First-principles data

formula & symmetry & case & functional & remark & result & measured \\
\hline
LiSi2 & I4/mcm & - & PET-OMat-S (machine-learned potential) & - & atomic volume 14 Å³ per atom & - \\
ZrTiSiGe & Pm & +1.6% uniaxial strain along [010] & SevenNet-l3i5 (machine-learned potential) & - & atomic volume 17 Å³ per atom & - \\
GeSi2O6 & C2 & +1.5% biaxial strain in the (100) plane & HSE06@PBE & - & calculated direct gap E_g,dir 6.456 eV & - \\
WSSe & - & sheet, uniaxial strain ε_xx = +4%, x ∥ shortest lattice vector & PET-OMat-S+D3(BJ) (machine-learned potential) & - & strain-induced change in total energy 16.43 meV atom⁻¹; uniaxial stress (tension positive) 4.223 N/m & - \\
ZrSi3C2Ge2 & P3m1 & - & DFT (LDA) & - & N(E) within ~0.4 eV of E_F 0.273 states/eV per atom & - \\
orthorhombic Ba2SiO4 & Pnma & +0.75% biaxial strain in the (010) plane & rigid-ion Morse (force field) & - & strain-induced change in total energy 0.768 meV atom⁻¹; half-trace of the in-plane stress tensor (compression negative) 0.983 GPa & - \\
Sc3GaO6 & R3 & - & PET-MAD-S 1.6 (machine-learned potential) & - & atomic volume 11 Å³ per atom & - \\
Cs2Pb2Cl3Br3 & P-4m2 & +1% biaxial strain in the (001) plane & DFT (PBE) & - & m_e* 0.26 m₀ & - \\
bismuth phosphide & P-6m2 & - & DFT (PBE) & - & atomic volume 26 Å³ per atom & - \\
Be2GaN2Cl & P-6m2 & - & mBJ & - & m_e* 0.79 m₀ & - \\
titania & P4_2/mnm & at the lattice parameters of SnO2 & DFT (r2SCAN) & - & avg. NN distance r_NN 2.051 Å; mean bond length between the Ti site and its 6 nearest neighbours 2.062 Å & - \\
HfSTe & - & sheet, biaxial strain ε_∥ = -0.5% & DFT (PBE) & - & work function 4.7 eV & - \\
rutile cobalt difluoride & - & at the lattice parameters of MnF2 & DFT (PBEsol) & - & avg. NN distance r_NN 2.105 Å; mean bond length between the Co site and its 6 nearest neighbours 2.106 Å & - \\
ordered Sr0.5Ca0.5F2 & P4/nmm & - & vdW-DF-cx & - & atomic volume 15 Å³ per atom & - \\
greenockite (cadmium(II) sulfide) & - & - & DFT (PBEsol) & - & hole effective mass (harmonic mean over directions) 0.315 m₀; shear modulus (VRH average) 17.49 GPa; VRH-averaged elastic modulus E 47.98 GPa; elastic constant C11 86.94 GPa; elastic constant C12 53.30 GPa & hole mass = 0.8 m_e (wurtzite), shear modulus = 15 GPa (hexagonal, polycrystal, 293 K), Young's modulus = 42 GPa (hexagonal, polycrystal, 293 K), C11 = 83.1 GPa (single crystal, 298 K), C12 = 53.2 GPa (hexagonal, single crystal, constant electric field) \\
Ga2S2Te & I41md & - & SevenNet-l3i5 (machine-learned potential) & - & atomic volume 27 Å³ per atom & - \\
Cu2CdSnO4 & P-3m1 & +1.6% (11-20) biaxial strain & DFT (r2SCAN) & - & atomic volume 15 Å³ per atom & - \\
Ag2Ga2SeTe3 & Fmm2 & - & PW91 & doubtful: it includes the strain energy of another functional's geometry & heat of formation -0.1 eV/atom & - \\
tetragonal BaTiO3 & P4mm & - & hybrid DFT (HSE06) & - & calculated direct gap E_g,dir 3.834 eV & smallest direct gap = 3.05 eV (tetragonal, single crystal, 298 K, from k^2 extrapolation, optical absorption edge) \\
VFe2Sn & Ama2 & - & DFT (PBE) & - & heat of formation 0.0 eV/atom & - \\
ordered W0.5Mo0.5S2 & P-6m2 & -1% (0001) biaxial strain & DFT (LDA) & - & atomic volume 17 Å³ per atom & - \\
HfNb3O8 & Immm & - & BLYP & - & N(E) within ~0.4 eV of E_F 0.561 states/eV per atom & - \\
Zr2VRu3Si3 & Amm2 & - & DFT (PBEsol) & - & net magnetization 0.1 Bohr magnetons per atom & - \\
Zr2GeSiS2 & P-4m2 & +1.6% (001) biaxial strain, out-of-plane dimension fixed & LAK & - & strain-induced change in total energy 8.308 meV atom⁻¹; half-trace of the in-plane stress tensor (compression negative) 4.590 GPa & - \\